AuSc3N (Pm-3m) was studied in PBE (remark: doubtful: it includes the strain energy of another functional's geometry), where its E_f equals -1.1 eV/atom.
Within PBEsol, TiSiC2 (R3m) (-0.8% uniaxial strain along [11-20]) is found to have a hole effective mass (harmonic mean over directions) of 1.348 mₑ, a strain energy per atom of 0.691 meV atom⁻¹ and a stress along the uniaxial loading direction (positive for tension) of -2.411 GPa.
MoB-type tungsten monoboride was studied in WC, where its DOS within ~0.2 eV of EF equals 0.300 states/eV per atom.
TaW6 (I4/mmm) was studied in PBE, where its lattice parameter a equals 3.198 Å, its cell parameter along the c axis equals 22.46 Å, its D_calc equals 18.56 g/cm3, its mean nearest-neighbour distance equals 2.758 Å, its minimum first-shell distance around W equals 2.749 Å and its longest W–neighbour distance in the first coordination sphere equals 2.804 Å.